Simulation summary

DFT-LDA predicts that an NbOI2-type monolayer of NbOBr2 (at +4% strain along the halogen-bridged axis with the other axis held, relaxed from a polar start) (remark: the same calculation in r2SCAN+rVV10 missed its lab check; it has no polar well) has a polar displacement of the metals along the metal-oxygen chain axis of 0.001 Å.
r2SCAN+rVV10 predicts that an NbOI2-type monolayer of NbOCl2 (at +2% strain along the halogen-bridged axis with the other axis held, relaxed from a polar start) (remark: this method missed its lab check) has a polar displacement of the metals along the metal-oxygen chain axis of 0.116 Å.
DFT-LDA predicts that ML NbOI2 (NbOI2 structure) (biaxial strain: +2%, starting geometry for relaxation: polar) (remark: the same calculation in r2SCAN+rVV10 missed its lab check) has a polar displacement of the metals along the metal-oxygen chain axis of 0.113 Å.